First-principles data

DD-PBE0 on HSE06 geometries gives a Pd dopant on an Al site in AlN (S = 3/2 center, net charge 0, symmetry ~C3v) a total spin population on the Al atoms of 0.11 electrons, a total spin population on the N atoms of 1.47 electrons and a total spin population on the Pd atoms of 1.42 electrons.

HSE06 hybrid DFT gives a complex of a Zr dopant on an Al site and a Mg dopant on an Al site in α-Al<sub>2</sub>O<sub>3</sub> (spin-1/2 center with charge +1 and roughly C1 symmetry) a total spin population on the Al atoms of -0.02 electrons, a total spin population on the Mg atoms of 0.01 electrons, a total spin population on the O atoms of 1.02 electrons and a total spin population on the Zr atoms of 0.00 electrons.

PBEsol on HSE06 geometries predicts that a complex of a Cu interstitial and an Al dopant on a Hf site in monoclinic HfO<sub>2</sub> (P2<sub>1</sub>/c) (spin-1/2 center with charge -1 and roughly C1 symmetry) (remark: this charge is never the stable one) has a total spin population on the Al atoms of 0.00 electrons, a total spin population on the Cu atoms of 0.25 electrons, a total spin population on the Hf atoms of 0.37 electrons and a total spin population on the O atoms of 0.38 electrons.

PBEsol on HSE06 geometries predicts that Al on Si's site next to B on C's site in 4H-SiC (P63mc) (4H polytype, charge +1, spin 1/2, on the hexagonal site of Si and the quasi-cubic site of C, about Cs symmetry) (remark: this charge is never the stable one; probably depends on the cell's size) has a total spin population on the Al atoms of 0.00 electrons, a total spin population on the B atoms of 0.12 electrons, a total spin population on the C atoms of 0.75 electrons and a total spin population on the Si atoms of 0.13 electrons.

PBEsol on HSE06 geometries gives a complex of a F dopant on an O site and an Al dopant on a Ge site in α-quartz GeO<sub>2</sub> (P3<sub>1</sub>21) (spin-1/2 center with charge -1 and roughly C1 symmetry) (remark: this charge is never the stable one) a total spin population on the Al atoms of 0.00 electrons, a total spin population on the F atoms of 0.11 electrons, a total spin population on the Ge atoms of 0.45 electrons and a total spin population on the O atoms of 0.43 electrons.

HSE06 hybrid DFT gives Al on Sn's site next to Ta on Sn's site in rutile SnO2 (P42/mnm) (charge +1, spin 1/2, about Cs symmetry) a total spin population on the Al atoms of -0.01 electrons, a total spin population on the O atoms of 1.02 electrons, a total spin population on the Sn atoms of -0.01 electrons and a total spin population on the Ta atoms of 0.00 electrons.